First-principles data

| Formula | Space group | Case | Functional | Remark | ΔEf [eV] |
|---|---|---|---|---|---|
| Tl2SeCl2Br4 | I4/m, tetragonal | neutral Br-on-Cl antisite defect (Br(Cl)), 36-atom cell, μi = μi(pure element) | PBEsol | - | 0.16 |
| CdZn3Se2Te2 | Pmm2, orthorhombic | neutral Zn vacancy (V(Zn)) (next to 4 Te), 32-atom cell, μi = μi(pure element) | optPBE-vdW | doubtful: it includes the strain energy of another functional's geometry | 1.84 |
| Ca6Pd2Ge | P31m, trigonal | neutral Ca-on-Pd antisite defect (Ca(Pd)), 27-atom cell, μi = μi(pure element) | PET-MAD-S 1.6 (machine-learned potential) | - | 3.05 |
| Ga7BAs4Sb4 | P1 | neutral Ga vacancy (site 1 of 7), 32-atom cell, from the pure elements | r2SCAN+D3(BJ)+SOC | doubtful: it includes the strain energy of another functional's geometry | 2.01 |